Simulation summary

Crystal, Space group, System, Method, Remark, Result
scandium trialuminide (Al3Sc), Pm-3m, Ti-on-Al substitution, PBEsol on r²SCAN geometries, not checked against measurements, solution energy (against bulk Ti and bulk Al) 0.75 eV
"Sb-doped 4H-SiC (P6₃mc, 1.3×10²¹ cm⁻³, 2.78% of Si sites substituted)", -, "ordered array of neutral impurities on quasi-cubic (k) sites, 4 nearest-neighbor C, pure host's r2SCAN lattice, local symmetry 3m, spin-orbit coupling neglected", LAK on r²SCAN geometries, "the same calculation in HSE06 missed its lab check; another form is close in energy, and other methods may prefer it", theoretical change in the band gap (undoped host with as many electrons in jellium) -0.034 eV; optical effective mass (undoped host with as many electrons in jellium) 0.454 m_e; unscreened plasma energy (undoped host with as many electrons in jellium) 2.02 eV
clean rutile SnO2(110) surface, -, "ligand transfer O* + Hacac → O-H* + acac*, which hands acac to a top Sn atom (originally bonded to 5 O), periodic surface cell, 1.29 nm² in area", r²SCAN+rVV10, sensitive to the slab's thickness, zero-point correction to the adsorption energy before reaction 0.02 eV; zero-point correction to the reaction energy (from the separated reactants to the product) 0.01 eV
gaseous Mo(N(SiH3)2)F5, -, -, ωB97X-D3(BJ), -, dipole moment 4.90 D
Au1 Cu1, P4/mmm, (111) coherent twin boundary, DFT-r2SCAN, rough, expansion normal to the fault 0.01 Å
oxidation by aqueous H2O2 of the Si–Si bond in silicon modeled as a SiH(OH)2–SiH3 cluster, -, "3 additional explicit water molecules, 1 M etchant, stepwise oxidation", ωB97M-V/SMD//B3LYP-D4, this method missed its lab check, "Gibbs energy barrier at 25 °C (largest rise from the reactants or any minimum reached first) 98.7 kJ/mol; log10 of the Eyring rate per bond in s⁻¹ (25 °C, 1 mol/L of etchant) -4.5; log10 of the second-order Eyring rate constant per bond in L mol⁻¹ s⁻¹ (25 °C, dilute limit) -4.5"
ZrF4(100) in the β phase, -, "ligand transfer F* + HCl → Cl* + HF, which hands Cl to a top Zr atom (originally bonded to 6 F), periodic surface cell, 1.54 nm² in area", transition-state theory on HSE06-D3(BJ)//r²SCAN+rVV10, r2SCAN+rVV10 missed its lab check on barriers; a barrierless path may exist; the products lie above the transition state, "log10 of the rate of crossing the barrier in s⁻¹ (from the gas at 1 Torr, per free site, 150 °C) 1.7; log10 of the rate of crossing the barrier in s⁻¹ (from the gas at 1 Torr, per free site, 250 °C) 1.8; log10 of the rate of crossing the barrier in s⁻¹ (from the gas at 1 Torr, per free site, 350 °C) 1.9; log10 of the rate constant of crossing the barrier in s⁻¹ (from the adsorbed state, 150 °C) 6.2; log10 of the rate constant of crossing the barrier in s⁻¹ (from the adsorbed state, 250 °C) 7.4; log10 of the rate constant of crossing the barrier in s⁻¹ (from the adsorbed state, 350 °C) 8.3"
ordered Sc0.125Al0.875N, Cm, "La-on-Al substitution, ordered alloy, Wyckoff position 2a, coordinated by 4 N at an average distance of 1.91 Å", DD-RSH-CAM, the carriers may be the host's own; a charge may not be stable, highest stable charge 2 e